| formula | space group | case | functional | remark | result |
|---|---|---|---|---|---|
| Sn2Ge2SeTe3 | Cm | +0.8% uniaxial strain along [001] | GGA-PBE | doubtful | hole conductivity effective mass (directional harmonic mean) 0.288 m₀ |
| ZrSi7C8 | No. 6 | - | r2SCAN meta-GGA | doubtful | average electron effective mass 0.51 m₀ |